Simulation summary

Formula & Space group & Case & Theory & Remark & Result \\
\hline
CsSbF$_6$ & R$\bar{3}$ & small electron polaron & r²SCAN & - & trapping energy 1.34 eV; level below conduction band 3.29 eV; distortion energy 1.95 eV \\
CdSiAsP & I212121 & self-trapped hole & r²SCAN & no self-trapped carrier was found & trapping energy 0.00 eV \\
Ba$_8$Al$_{10}$O$_5$(BO$_3$)$_{12}$ & P$\bar{1}$ & self-trapped hole (STH) & r²SCAN & - & trapping energy 1.33 eV; level above valence band 2.99 eV; distortion energy 1.66 eV \\
CaAgSbTe$_3$ & P2$_1$/m & self-trapped hole (STH) & r²SCAN+rVV10 & no self-trapped carrier was found & trapping energy 0.00 eV \\
Ca$_5$Ga$_6$O$_{14}$ & Cmc2$_1$ & self-trapped hole (STH) & r²SCAN & - & trapping energy 1.09 eV; level above valence band 2.52 eV; distortion energy 1.43 eV \\
Na$_2$PdO$_2$ & Immm & small electron polaron & r²SCAN & - & trapping energy 0.49 eV; level below conduction band 1.38 eV; distortion energy 0.89 eV; hopping barrier 0.24 eV \\
BeGeAs$_2$ & I$\bar{4}$2d & small electron polaron & r²SCAN & no self-trapped carrier was found & trapping energy 0.00 eV \\
KTaS$_5$ & P2$_1$/c & self-trapped hole (STH) & r²SCAN & - & trapping energy 0.13 eV; level above valence band 0.42 eV; distortion energy 0.29 eV \\
altaite (PbTe) & - & small electron polaron & r²SCAN+rVV10 & no self-trapped carrier was found & trapping energy 0.00 eV \\
Na3SbO3 & I-43m & self-trapped hole & r²SCAN & - & trapping energy 0.45 eV; level above valence band 1.06 eV; distortion energy 0.61 eV \\
LuYO2(O2) & Cm & self-trapped electron & r²SCAN & - & trapping energy 2.76 eV; level below conduction band 4.32 eV; distortion energy 1.56 eV \\
K$_3$Na$_2$SnP$_3$ & Cmce & self-trapped hole (STH) & r²SCAN+rVV10 & - & trapping energy 0.09 eV; level above valence band 0.38 eV; distortion energy 0.29 eV \\